Relaxed structures from a DFT study of interstitial Li at the coherent twin boundary on (111) in InP (F-43m); a rotation twin

They can include metastable forms, forms that only their symmetry keeps from distorting, and reference structures, such as a clean host or a free molecule. Many lattices were held, and may come from another functional. Learned potentials proposed many of the starting structures, and made any amorphous part.

A periodic cell with the fault and a point defect at one site (120 In, 1 Li and 120 P atoms, charge +1), relaxed in r2SCAN:
241
Lattice="12.6145 -7.283 0 0 14.566 0 0 0 34.3467" pbc="T T T"
P 6.306 -3.637 2.558
P 10.513 -3.638 2.564
P -0.001 0.005 2.564
P 4.204 0.005 2.564
P 8.409 0.006 2.558
P 12.613 0.005 2.558
P 2.101 3.646 2.564
P 6.304 3.645 2.564
P 10.512 3.646 2.558
P 4.204 7.288 2.558
P 8.408 7.289 2.558
P 2.102 10.932 2.564
In 8.408 -4.85 3.408
In 2.102 -1.206 3.415
In 6.308 -1.209 3.406
In 10.511 -1.208 3.408
In 0.001 2.432 3.415
In 4.202 2.432 3.415
In 8.41 2.433 3.408
In 2.102 6.077 3.407
In 6.307 6.075 3.408
In 10.509 6.074 3.407
In -0.001 9.715 3.408
In 4.204 9.715 3.408
P 8.406 -4.847 5.987
P 12.612 -4.848 6.002
P 2.102 -1.209 6.001
P 6.311 -1.209 5.986
P 10.509 -1.205 5.988
P 4.207 2.435 6.002
P 8.413 2.436 5.988
P 2.102 6.08 5.987
P 6.31 6.078 5.988
P 10.508 6.074 5.986
P -0.001 9.714 5.988
P 4.205 9.714 5.988
In 10.503 -6.066 6.837
In 4.212 -2.426 6.836
In 8.411 -2.422 6.847
In 2.102 1.221 6.835
In 6.316 1.217 6.837
In 10.512 1.22 6.846
In -0.001 4.871 6.836
In 4.206 4.871 6.836
In 8.408 4.861 6.847
In 12.607 4.857 6.836
In 2.102 8.506 6.846
In 6.307 8.503 6.846
P 4.225 -2.436 9.425
P 8.41 -2.421 9.434
P 12.611 -2.396 9.425
P 6.33 1.212 9.425
P 10.513 1.221 9.433
P 12.596 4.847 9.425
P 4.209 4.887 9.425
P 8.411 4.862 9.434
P 2.103 8.504 9.434
P 6.308 8.504 9.433
P 10.49 8.495 9.425
P 2.103 1.22 9.461
In 12.556 -4.813 10.244
In 4.265 2.47 10.243
In 2.103 13.289 10.244
In 8.399 -4.843 10.293
In 6.312 -1.209 10.293
In 10.502 -1.2 10.293
In 8.421 2.439 10.293
In 2.103 6.081 10.293
In 6.318 6.083 10.293
In 10.508 6.074 10.293
In -0.001 9.706 10.293
In 4.207 9.706 10.292
Li 2.102 1.215 12.007
P 8.42 -4.858 12.868
P 2.103 -1.185 12.862
P 6.333 -1.22 12.867
P 10.526 -1.209 12.868
P 0.021 2.423 12.861
P 4.185 2.423 12.861
P 8.402 2.425 12.868
P 12.611 2.448 12.868
P 2.104 6.105 12.867
P 6.295 6.074 12.868
P 10.489 6.063 12.867
P 4.211 9.731 12.867
In 6.32 -3.643 13.743
In 10.504 -3.628 13.741
In 8.425 0.002 13.743
In 12.613 0.023 13.743
In 10.5 3.639 13.743
In 6.317 3.654 13.741
In 4.208 7.306 13.743
In 8.396 7.285 13.743
In 2.103 10.92 13.742
In 4.265 -0.027 13.784
In 2.103 3.718 13.782
In 12.555 7.256 13.784
P 12.611 -7.279 16.335
P 6.313 -3.636 16.311
P 10.521 -3.638 16.307
P 4.211 0.005 16.335
P 8.415 0.005 16.311
P 6.301 3.645 16.307
P 10.508 3.646 16.311
P 2.104 3.654 16.333
P 0.001 7.296 16.311
P 4.206 7.296 16.311
P 8.406 7.288 16.311
P 2.104 10.941 16.308
In 10.501 -6.062 17.184
In 4.212 -2.43 17.184
In 8.415 -2.423 17.174
In 12.61 -2.41 17.184
In 2.103 1.222 17.182
In 6.32 1.221 17.184
In 10.513 1.221 17.18
In 4.211 4.873 17.184
In 8.407 4.86 17.174
In 12.609 4.852 17.184
In 2.104 8.509 17.174
In 6.308 8.504 17.18
P 10.511 -6.062 19.75
P 4.206 -2.422 19.75
P 8.413 -2.422 19.742
P 2.103 1.221 19.747
P 6.31 1.221 19.75
P 10.513 1.221 19.748
P 0 4.864 19.749
P 4.207 4.864 19.749
P 8.408 4.861 19.742
P 2.103 8.507 19.743
P 6.308 8.504 19.748
P 0 12.144 19.75
In 8.409 -4.847 20.611
In 2.103 -1.208 20.608
In 6.311 -1.209 20.607
In 10.511 -1.206 20.61
In 0 2.435 20.608
In 4.207 2.435 20.608
In 8.412 2.435 20.611
In 2.103 6.08 20.607
In 6.31 6.077 20.61
In 10.509 6.074 20.607
In 0.001 9.716 20.611
In 4.206 9.716 20.611
P 8.409 -4.852 23.179
P 2.102 -1.211 23.177
P 6.308 -1.211 23.176
P 10.512 -1.211 23.178
P 0 2.431 23.177
P 4.205 2.431 23.177
P 8.41 2.431 23.179
P 2.102 6.074 23.176
P 6.308 6.072 23.179
P 10.511 6.072 23.176
P 0 9.713 23.179
P 4.205 9.713 23.179
In 6.307 -3.638 24.042
In 10.512 -3.639 24.041
In -0.001 0.003 24.04
In 4.205 0.003 24.04
In 8.409 0.003 24.042
In 2.102 3.645 24.04
In 6.307 3.644 24.041
In 10.512 3.645 24.042
In 0 7.285 24.042
In 4.205 7.285 24.042
In 8.41 7.286 24.042
In 2.102 10.927 24.042
P 6.308 -3.639 26.62
P 10.513 -3.64 26.619
P 0 0.002 26.618
P 4.206 0.002 26.618
P 8.41 0.002 26.62
P 2.103 3.644 26.618
P 6.308 3.643 26.619
P 10.513 3.643 26.62
P 0.001 7.285 26.62
P 4.205 7.285 26.62
P 8.41 7.285 26.62
P 2.103 10.927 26.619
In 8.41 -4.853 27.474
In 2.103 -1.211 27.473
In 6.308 -1.212 27.475
In 10.513 -1.212 27.474
In 0.001 2.429 27.473
In 4.205 2.429 27.473
In 8.41 2.429 27.474
In 2.103 6.071 27.475
In 6.308 6.071 27.474
In 10.513 6.071 27.475
In 0.001 9.713 27.474
In 4.205 9.713 27.474
P 8.41 -4.852 30.047
P 2.102 -1.209 30.047
P 6.308 -1.21 30.048
P 10.513 -1.21 30.047
P 0 2.431 30.046
P 4.204 2.431 30.046
P 8.409 2.431 30.047
P 2.102 6.074 30.048
P 6.307 6.073 30.047
P 10.512 6.073 30.048
P 0 9.715 30.047
P 4.205 9.715 30.047
In 10.513 -6.065 30.901
In 4.205 -2.423 30.901
In 8.41 -2.424 30.901
In 2.103 1.218 30.901
In 6.307 1.218 30.901
In 10.512 1.218 30.899
In 0.001 4.859 30.901
In 4.205 4.859 30.901
In 8.409 4.859 30.901
In 2.103 8.502 30.901
In 6.307 8.501 30.899
In 0 12.143 30.901
P 10.513 -6.065 33.477
P 4.205 -2.422 33.478
P 8.411 -2.424 33.478
P 2.102 1.219 33.478
P 6.306 1.218 33.478
P 10.512 1.218 33.475
P 0.001 4.859 33.477
P 4.204 4.859 33.478
P 8.408 4.859 33.478
P 2.102 8.503 33.478
P 6.307 8.501 33.475
P 0 12.144 33.478
In 6.307 -3.637 34.326
In 10.514 -3.638 34.33
In 0 0.005 34.33
In 4.204 0.005 34.33
In 8.41 0.005 34.327
In 2.102 3.646 34.33
In 6.306 3.645 34.33
In 10.512 3.646 34.326
In 0 7.288 34.326
In 4.205 7.288 34.327
In 8.409 7.288 34.326
In 2.102 10.931 34.33
